formula; space group; case; functional; remark; result; observed
ordered TaZr0.25Ti0.75Si; C2/m; -; DFT-HSE06; -; calculated band gap 0.0 eV; -
CaAg3Ga; I4mm; -; DFT-PBEsol; -; lowest optical phonon at the zone centre (negative if imaginary) 85.71 cm⁻¹; -
InGaAs2; Cm; +0.75% biaxial strain in the (001) plane; HISS; -; calculated band gap 1.0 eV; unstrained Ga0.5In0.5As (alloy, F-43m): band gap 0.81 eV
AgF; I4/mmm; -; DFT-HSE06; doubtful; calculated band gap 1.0 eV; AgF (rocksalt, Fm-3m): band gap 2.8 eV (indirect)